Task: estimate the DFT-HSE06 result for a Cu atom occupying an Al lattice site (Cu_Al) in tetragonal ordered Ga₀.₅Al₀.₅Sb (P4̄m2, tetragonal) (an ordered alloy).
Answer: shortest Cu–Sb bond length, q = -1 2.53 angstrom, off-center distance of the Cu dopant, charge state -1 0.02 angstrom, shortest Cu–Sb bond length, q = -2 2.53 angstrom and off-center distance of the Cu dopant, charge state -2 0.01 angstrom